First-principles data

| Crystal | Symmetry | System | Method | Remark | Result |
|---|---|---|---|---|---|
| hexagonal La2O3 | - | Cu incorporated on the La sublattice, total magnetization (μB): 2 for q = +2, 1 for q = +1 | HSE06 | it has rearranged away from the named sites; the same atoms are lower as another defect | mass-weighted atomic displacement between the relaxed +2 and +1 charge states 3.72 amu^½ Å; max. atomic displacement, +2/+1 0.18 Å |
| 3C-SiC | F-43m | interstitial N, net spin 0 μB at charge +1 and 1 μB at charge 0 | HISS | the spin is unsure | mass-weighted atomic displacement between the relaxed +1 and 0 charge states 0.66 amu^½ Å; max. atomic displacement, +1/0 0.07 Å |
| GaAs | - | H in an interstitial position next to As on the Ga site, net magnetization 0 μB (q = +1), 1 μB (q = 0), metastable geometry for q = +1 | HSE06 | one charge is never the lowest (negative U) | mass-weighted atomic displacement between the relaxed +1 and 0 charge states 1.52 amu^½ Å; max. atomic displacement, +1/0 0.06 Å |
| MgO | - | Sn incorporated on the Mg sublattice, total magnetization (μB): 0 for q = +2, 1 for q = +1 | HISS | one charge is never the lowest (negative U) | mass-weighted atomic displacement between the relaxed +2 and +1 charge states 1.38 amu^½ Å; max. atomic displacement, +2/+1 0.13 Å |
| quartz (SiO2) | P3221, No. 154 | Li in an interstitial position next to C incorporated on the O sublattice, total magnetization (μB): 1 for q = 0, 0 for q = -1 | DD-r2SCAN | - | mass-weighted atomic displacement between the relaxed 0 and -1 charge states 2.01 amu^½ Å; max. atomic displacement, 0/-1 0.15 Å |
| monoclinic ZrO2 | P21/c, No. 14 | Mg incorporated on the Zr sublattice, total magnetization (μB): 1 for q = -1, 0 for q = -2 | r²SCAN | one charge is never the lowest (negative U) | mass-weighted atomic displacement between the relaxed -1 and -2 charge states 2.12 amu^½ Å; max. atomic displacement, -1/-2 0.15 Å |
| HfZrO4 | Pc | La on Zr's site next to a vacancy of O, on the O site with 1 Hf + 2 Zr neighbours at a mean 2.11 Å, net spin 1 μB at charge +2 and 0 μB at charge +1 | HISS | - | mass-weighted atomic displacement between the relaxed +2 and +1 charge states 3.30 amu^½ Å; max. atomic displacement, +2/+1 0.18 Å |
| InP | - | Os incorporated on the In sublattice, total magnetization (μB): 0 for q = +1, 1 for q = 0 | HISS | - | mass-weighted atomic displacement between the relaxed +1 and 0 charge states 2.44 amu^½ Å; max. atomic displacement, +1/0 0.13 Å |